Computed values

Within HSE06 (relaxed in HSE06), V_O in amorphous In-Ga-Zn-O (In:Ga:Zn = 2:1:2 at. ratio) (structure 2, 161 atoms per cell, E_F = E_C, μ = ½E(O2)) (remark: a learned potential made the glass; not checked against measurements) is found to have a formation energy at the most stable site (charge +2) of 1.86 eV and a formation energy at the most stable site (charge 0) of 2.07 eV.

H_i in a melt-quenched a-InGaZnO4 model, dT/dt = -270 K/ps during the quench (structure 3, 168 atoms per cell, E_F = E_C, μ = ½E(H2)) was studied in HSE06 (remark: a learned potential made the glass; not checked against measurements), where its formation energy at the most stable site (charge +1) equals -1.40 eV and its formation energy at the most stable site (charge -1, counting only the hydride at -1) equals 0.66 eV.

V_O in a-In-Zn-O (In:Zn = 1:5) (structure 2, 150 atoms per cell, E_F = E_C, μ = ½E(O2)) was studied in HISS (remark: a learned potential made the glass; not checked against measurements), where its formation energy at the most stable site (charge +2) equals 2.34 eV and its formation energy at the most stable site (charge 0) equals 2.97 eV.

Within DD-PBE0, V_O in amorphous In-Ga-Zn-O (In:Ga:Zn = 4:2:3 at. ratio) (structure 5, 168 atoms per cell, E_F = E_C, μ = ½E(O2)) (remark: a learned potential made the glass; not checked against measurements) is found to have a formation energy at the most stable site (charge +2) of 2.67 eV and a formation energy at the most stable site (charge 0) of 2.51 eV.

an O vacancy in amorphous In-Zn oxide (In:Zn = 2:1) (168-atom sample no. 7, Fermi level at the conduction band minimum, against ½O2) was studied in HISS (remark: a learned potential made the glass; not checked against measurements), where its formation energy at the most stable site (charge +2) equals 2.35 eV and its formation energy at the most stable site (charge 0) equals 2.52 eV.

Within HISS, V_O in amorphous In-Ga-Zn-O (In:Ga:Zn = 1:1:2 at. ratio) (structure 4, 162 atoms per cell, E_F = E_C, μ = ½E(O2)) (remark: a learned potential made the glass; not checked against measurements) is found to have a formation energy at the most stable site (charge +2) of 3.56 eV and a formation energy at the most stable site (charge 0) of 2.72 eV.

an O vacancy in amorphous In-Ga-Zn oxide (In:Ga:Zn = 1:1:4) (156-atom sample no. 5, Fermi level at the conduction band minimum, against ½O2) was studied in r2SCAN (remark: a learned potential made the glass; not checked against measurements), where its formation energy at the most stable site (charge 0) equals 2.75 eV.

Within HSE06 (relaxed in HSE06), an O vacancy in amorphous Ga-Zn oxide (Ga:Zn = 1:5) (150-atom sample no. 1, Fermi level at the conduction band minimum, against ½O2) (remark: a learned potential made the glass; not checked against measurements; corrected for the glass's own relaxation) is found to have a formation energy at the most stable site (charge +2) of 2.80 eV.

interstitial H in amorphous Ga2O3 (180-atom sample no. 6, Fermi level at the conduction band minimum, against ½H2) was studied in HSE06 (relaxed in HSE06) (remark: a learned potential made the glass; not checked against measurements; includes a lasting rearrangement of the glass), where its formation energy at the most stable site (charge -1, as a hydroxyl beside two trapped electrons) equals -0.15 eV.

Within r2SCAN, an O vacancy in amorphous In-Ga oxide (In:Ga = 3:1) (180-atom sample no. 5, Fermi level at the conduction band minimum, against ½O2) (remark: a learned potential made the glass; not checked against measurements; the neutral vacancy may ionise in a larger cell) is found to have a formation energy at the most stable site (charge 0) of 2.48 eV.

H_i defect in amorphous In-Zn oxide, cation ratio In:Zn = 1:3 (structure 2, 153 atoms per cell, E_F = E_C, μ = ½E(H2)) was studied in HISS (remark: a learned potential made the glass; not checked against measurements), where its formation energy at the most stable site (charge +1) equals -1.12 eV and its formation energy at the most stable site (charge -1, counting only the hydride at -1) equals 0.55 eV.

Within HISS, V_O in a-Ga-Zn-O (Ga:Zn = 1:1) (structure 8, 162 atoms per cell, E_F = E_C, μ = ½E(O2)) (remark: a learned potential made the glass; not checked against measurements) is found to have a formation energy at the most stable site (charge +2) of 3.57 eV and a formation energy at the most stable site (charge 0) of 3.34 eV.

interstitial H in amorphous In-Ga-Zn oxide (In:Ga:Zn = 5:1:3) (168-atom sample no. 1, Fermi level at the conduction band minimum, against ½H2) was studied in HSE06 (remark: a learned potential made the glass; not checked against measurements), where its formation energy at the most stable site (charge +1) equals -1.34 eV, its formation energy at the most stable site (charge -1, counting only the hydride at -1) equals 0.57 eV and its formation energy at the most stable site (charge -1, as a hydroxyl beside two trapped electrons) equals 0.55 eV.

Within HSE06, an O vacancy in amorphous In-Ga-Zn oxide (In:Ga:Zn = 3:1:2) (168-atom sample no. 7, Fermi level at the conduction band minimum, against ½O2) (remark: a learned potential made the glass; not checked against measurements) is found to have a formation energy at the most stable site (charge +2) of 1.36 eV and a formation energy at the most stable site (charge 0) of 2.68 eV.

Within HISS, V_O in amorphous In-Ga-Zn-O (In:Ga:Zn = 1:2:1 at. ratio) (structure 8, 171 atoms per cell, E_F = E_C, μ = ½E(O2)) (remark: a learned potential made the glass; not checked against measurements; corrected for the glass's own relaxation) is found to have a formation energy at the most stable site (charge +2) of 3.86 eV.

H_i defect in amorphous In-Ga-Zn oxide, cation ratio In:Ga:Zn = 2:2:1 (structure 5, 168 atoms per cell, E_F = E_C, μ = ½E(H2)) was studied in HSE06 (relaxed in HSE06) (remark: a learned potential made the glass; not checked against measurements; includes a lasting rearrangement of the glass), where its formation energy at the most stable site (charge -1, as a hydroxyl beside two trapped electrons) equals 0.07 eV.

Within r2SCAN, V_O in a-In-Zn-O (In:Zn = 1:2) (structure 3, 156 atoms per cell, E_F = E_C, μ = ½E(O2)) (remark: a learned potential made the glass; not checked against measurements) is found to have a formation energy at the most stable site (charge +2) of 1.32 eV and a formation energy at the most stable site (charge 0) of 2.40 eV.

H_i defect in amorphous In-Ga-Zn oxide, cation ratio In:Ga:Zn = 3:1:1 (structure 7, 168 atoms per cell, E_F = E_C, μ = ½E(H2)) was studied in HISS (remark: a learned potential made the glass; not checked against measurements), where its formation energy at the most stable site (charge +1) equals -1.12 eV, its formation energy at the most stable site (charge -1, counting only the hydride at -1) equals 0.42 eV and its formation energy at the most stable site (charge -1, as a hydroxyl beside two trapped electrons) equals -0.13 eV.

Within DD-PBE0, an O vacancy in amorphous In-Ga-Zn oxide (In:Ga:Zn = 2:1:1) (171-atom sample no. 1, Fermi level at the conduction band minimum, against ½O2) (remark: a learned potential made the glass; not checked against measurements) is found to have a formation energy at the most stable site (charge 0) of 2.49 eV.

interstitial H in amorphous Ga-Zn oxide (Ga:Zn = 5:1) (174-atom sample no. 7, Fermi level at the conduction band minimum, against ½H2) was studied in HSE06 (relaxed in HSE06) (remark: a learned potential made the glass; not checked against measurements; includes a lasting rearrangement of the glass), where its formation energy at the most stable site (charge -1, as a hydroxyl beside two trapped electrons) equals 0.05 eV.

interstitial H in amorphous In-Ga-Zn oxide (In:Ga:Zn = 5:1:6) (162-atom sample no. 3, Fermi level at the conduction band minimum, against ½H2) was studied in HSE06 (relaxed in HSE06) (remark: a learned potential made the glass; not checked against measurements; includes a lasting rearrangement of the glass), where its formation energy at the most stable site (charge -1, as a hydroxyl beside two trapped electrons) equals 0.04 eV.

H_i defect in amorphous In-Ga-Zn oxide, cation ratio In:Ga:Zn = 2:3:1 (structure 4, 174 atoms per cell, E_F = E_C, μ = ½E(H2)) was studied in HISS (remark: a learned potential made the glass; not checked against measurements), where its formation energy at the most stable site (charge +1) equals -0.91 eV and its formation energy at the most stable site (charge -1, counting only the hydride at -1) equals 0.39 eV.

Within HISS, H_i defect in amorphous In-Zn oxide, cation ratio In:Zn = 1:1 (structure 1, 162 atoms per cell, E_F = E_C, μ = ½E(H2)) (remark: a learned potential made the glass; not checked against measurements) is found to have a formation energy at the most stable site (charge +1) of -0.94 eV and a formation energy at the most stable site (charge -1, counting only the hydride at -1) of 0.64 eV.

interstitial H in amorphous In-Ga-Zn oxide (In:Ga:Zn = 4:1:1) (174-atom sample no. 5, Fermi level at the conduction band minimum, against ½H2) was studied in r2SCAN (remark: a learned potential made the glass; not checked against measurements; corrected for the glass's own relaxation), where its formation energy at the most stable site (charge +1) equals -1.50 eV.

H_i defect in amorphous In-Ga oxide, cation ratio In:Ga = 1:1 (structure 4, 180 atoms per cell, E_F = E_C, μ = ½E(H2)) was studied in HISS (remark: a learned potential made the glass; not checked against measurements), where its formation energy at the most stable site (charge +1) equals -0.84 eV and its formation energy at the most stable site (charge -1, counting only the hydride at -1) equals 0.29 eV.

an O vacancy in amorphous In2O3 (180-atom sample no. 5, Fermi level at the conduction band minimum, against ½O2) was studied in HSE06 (relaxed in HSE06) (remark: a learned potential made the glass; not checked against measurements), where its formation energy at the most stable site (charge +2) equals 0.88 eV and its formation energy at the most stable site (charge 0) equals 2.29 eV.

Within r2SCAN, H_i defect in amorphous In-Ga-Zn oxide, cation ratio In:Ga:Zn = 1:4:1 (structure 3, 174 atoms per cell, E_F = E_C, μ = ½E(H2)) (remark: a learned potential made the glass; not checked against measurements) is found to have a formation energy at the most stable site (charge +1) of -0.67 eV and a formation energy at the most stable site (charge -1, counting only the hydride at -1) of 0.28 eV.

V_O in a-In-Zn-O (In:Zn = 5:1) (structure 6, 174 atoms per cell, E_F = E_C, μ = ½E(O2)) was studied in DD-PBE0 (remark: a learned potential made the glass; not checked against measurements), where its formation energy at the most stable site (charge +2) equals 1.83 eV and its formation energy at the most stable site (charge 0) equals 2.80 eV.

interstitial H in amorphous Ga-Zn oxide (Ga:Zn = 1:2) (156-atom sample no. 5, Fermi level at the conduction band minimum, against ½H2) was studied in HSE06 (relaxed in HSE06) (remark: a learned potential made the glass; not checked against measurements), where its formation energy at the most stable site (charge +1) equals -0.56 eV and its formation energy at the most stable site (charge -1, counting only the hydride at -1) equals -0.27 eV.